Calculated properties

* a-InGaZnO₄ cooled at a rate of 270 × 10¹² K/s, In atom (neighbours O at 2.03, 2.05, 2.21, 2.25 and 2.31 Å; nearest metal Ga at 2.88 Å; 2.4 Å from the defect) at an O vacancy (charge +2; the missing O was bonded to 2 In and 2 Zn; nearest metals In at 2.2 Å, In at 2.4 Å, Zn at 2.7 Å, Zn at 2.9 Å and Zn at 3.1 Å): r2SCAN (remark: not checked against measurements; a learned potential made the glass; without the cell's charged background, about 0.2 eV higher per unit of positive charge; with the core hole its sign may differ) initial-state In 1s binding-energy shift (relative to its element's mean in the defect-free film) 0.69 eV, initial-state In 1s binding-energy shift (relative to the same atom without the defect) 0.66 eV
* quartz (SiO₂) [P3₂21, #154], Cu interstitial paired with a N atom occupying an O lattice site, ground-state structure at each charge state q: HSE06 (remark: the supercell may bias an open shell's anisotropy; not checked against measurements) change in formation energy at a hydrostatic volume change of -1.5% (charge +2, Fermi level at the valence band top) 15 meV, change in formation energy at a hydrostatic volume change of +1.5% (charge +2, Fermi level at the valence band top) -5 meV, change in formation energy at -2% biaxial strain in the (001) plane (charge +2, Fermi level at the valence band top) 59 meV, change in formation energy at +2% biaxial strain in the (001) plane (charge +2, Fermi level at the valence band top) -6 meV, change in formation energy at -1% strain under uniaxial stress along [100] in the most favourable orientation (charge +2, Fermi level at the valence band top) -6 meV, change in formation energy at +1% strain under uniaxial stress along [100] in the most favourable orientation (charge +2, Fermi level at the valence band top) -2 meV